[DFT-r2SCAN] ordered Cu2Zn0.5Hg0.5SnSe2Te2 (Amm2, No. 38): E_f = -0.30 eV atom⁻¹
[PET-OMat-S (machine-learned potential)] In5AlAs4Sb2 (Pmm2, No. 25): E_f = -0.20 eV atom⁻¹
[WC] PbFBr (Cmcm), started as Cmcm (remark: doubtful: it includes the strain energy of another functional's geometry): E_f = -1.65 eV atom⁻¹
[PET-MAD-S 1.6 (machine-learned potential)] ordered PbHgSe0.5Te1.5 (R-3m, No. 166): E_f = -0.28 eV atom⁻¹
[DFT-PBEsol] palladium copper antimonide (Pd5Cu2Sb) (I4/mmm, No. 139): E_f = -0.28 eV atom⁻¹
[RPA@r2SCAN] InAlB2N4 (P3m1): E_f = -0.45 eV atom⁻¹
[DFT-r2SCAN] Ta2V2Cr7FeMo4 (I-42m, No. 121) (remark: doubtful): E_f = 0.15 eV atom⁻¹
[DFT-r2SCAN] zirconium vanadium antimonide (ZrVSb) (I4/mmm, No. 139): E_f = -0.54 eV atom⁻¹
[DFT-HSE06] Hf-Pd-Pb compound HfPdPb (F-43m, No. 216): E_f = -0.63 eV atom⁻¹
[TM] RbBe4As2P (C2/m, No. 12): E_f = -0.20 eV atom⁻¹
[DFT-r2SCAN] La-Bi compound LaBi (Pm-3m, No. 221): E_f = -1.01 eV atom⁻¹; vs lab value: LaBi (NaCl type, Fm-3m): formation enthalpy -53 kcal/mol
[r2SCAN-L] SnPtS3Te (P3m1, No. 156) (remark: doubtful: it includes the strain energy of another functional's geometry): E_f = -0.28 eV atom⁻¹
[DFT-r2SCAN] Hf-Zr-Sc-Nb compound Hf2ZrScNb4 (Cmm2, No. 35), ordered Cmm2 structure with 67% unlike-atom pairs: E_f = 0.11 eV atom⁻¹
[MACE-MPA-0 (machine-learned potential)] Zr2NbSnS8 (P2/m) (remark: doubtful: it includes the strain energy of another functional's geometry): E_f = -1.05 eV atom⁻¹
[RPA@r2SCAN] CdB2GeO6 (R-3, No. 148): E_f = -2.17 eV atom⁻¹
[r2SCAN+rVV10] Hf3SSe2Te3 (P3m1, No. 156): E_f = -1.30 eV atom⁻¹